{"compound": "TiTeSe", "space_group": "P2/m", "method": "r2SCAN+rVV10", "mean Bader charge (Ti) [e]": 1.59, "mean Bader charge (Te) [e]": -0.66, "mean Bader charge (Se) [e]": -0.93}
{"compound": "CsRbAgBi", "space_group": "Ama2", "method": "r2SCAN+rVV10", "electron mass (along b) [m_e]": 0.19, "electron mass (along a) [m_e]": 0.23, "electron mass (along c) [m_e]": 0.25}